According to PBEsol, the band of the bend of OH bonded to Si (mixed with the Si-O stretch of OH bonded to Si; the lower in wavenumber of 2 such; one mode per cell) at the reacting site before the step O-H* + O-Hf(C5H5)(NMe2)2* → (O)2Hf(C5H5)(NMe2)* + HNMe2 (earlier: HfCp(NMe2)3 binds at O-H and loses NMe2 as HNMe2) on amorphous SiO2 with 4.1 OH per nm² (1.5 nm² cell) (remark: such values missed their lab check in r2SCAN+rVV10; one small patch, and a learned potential made the glass) has a harmonic wavenumber of 1070 cm-1.
At the PBEsol (partly with r2SCAN force constants) + T-matrix level, the zinc monovacancy (V_Zn) in B4 ZnO (charge state -2) (remark: not checked against measurements; the defect's scattering is probably a little low; a charged defect's resonance can depend on the cell's size; a lower structure may have been missed; this charge state may not be the stable one; rough, as an atom is too loosely held to be harmonic) shows a lowest resonant phonon-scattering frequency (sharp or broad, from the scattering phase shifts) of 1.3 THz.
According to r2SCAN, lead-doped InAs (F-43m) with a dopant concentration of 2.8×10²⁰ atoms/cm³ (1.56% of the indium replaced) (periodic array of neutral dopants, at the undoped r2SCAN+rVV10 lattice) (remark: not checked against measurements) has a mean linear lattice strain if the cell were freed of 0.130 %, a linear lattice strain per dopant density of 4.67 Å³ and a calculated change in the band gap from the dopants' lattice strain alone of -0.021 eV.
At the r2SCAN on r2SCAN+rVV10 geometries level, the reaction S-S + H2 → S-H + H-S of one molecule with one S-S bond in amorphous GeS2 (at one 2.05 Å bond picked for a low transition state and as typical, with the attacked S bonded to 1 S and 1 Ge, and the leaving S to 1 S and 1 Ge at an angle of 100° to the bond) (remark: barely checked against measurements; a learned potential made the glass; other bonds change too; probably about 0.2 eV too low, to judge by coupled cluster on molecules; includes a lasting rearrangement of the glass) shows a transition-state energy (relative to the free gas and the empty glass) of 2.21 eV.
At the LAK on r2SCAN geometries level, an O atom (bonded to 2 In and 2 Zn; 3.69 Å from the defect) at interstitial H (charge -1; as a hydroxyl; nearest metals Zn at 2.1 Å, Zn at 2.3 Å, Zn at 2.4 Å, In at 2.5 Å and In at 2.7 Å) in amorphous indium gallium zinc oxide with an atomic ratio of In:Ga:Zn = 2:1:3 (remark: such values missed their lab check; a learned potential made the glass; the structure isn't a minimum in HSE06; metals trap two of the electrons, and in HSE06 such forms are almost never as stable as charge +1; includes a lasting rearrangement of the glass) shows a quadrupole coupling C_Q of ¹⁷O of 3.31 MHz.
According to r2SCAN with semicore states, a Zn atom (bonded to 4 O at 1.93 to 2.01 Å) in In-Zn-O in the amorphous phase (In:Zn at. ratio 1:5) (quenched, defect-free, sample ID 3) (remark: such values missed their lab check; a learned potential made the glass) has a quadrupole coupling C_Q of ⁶⁷Zn of 21.8 MHz.
At the r2SCAN + transition-state theory level, fluorine substituting for oxygen in amorphous Ga2O3 (averaged over sites) (remark: a learned potential made the glass; not checked against measurements; a lower hop is often missed; one hop doesn't show how mobile it is) shows a log10 of the lowest-barrier hop's rate per second (charge +1, F moves to another place, at 100 °C) of -6.0, a log10 of the lowest-barrier hop's rate per second (charge +1, F moves to another place, at 250 °C) of -0.7 and a log10 of the lowest-barrier hop's rate per second (charge +1, F moves to another place, at 400 °C) of 2.2.
At the harmonic transition-state theory on optB88-vdW//rev-vdW-DF2 level, bond scission in Ni(CO)2* to give Ni(CO)* and CO* on Si-terminated NiSi2(111) with a pre-existing Ni adlayer of 15.6 atoms per nm² (surface cell area 1.15 nm²) (remark: the same calculation in rev-vdW-DF2 missed its lab check on clean surfaces' barriers) shows a log10 of the forward rate constant in s⁻¹ (200 °C) of 5.8, a log10 of the forward rate constant in s⁻¹ (300 °C) of 6.9, a log10 of the forward rate constant in s⁻¹ (400 °C) of 7.8 and a log10 of the backward rate constant in s⁻¹ (300 °C, per site at unit coverages) of 8.2.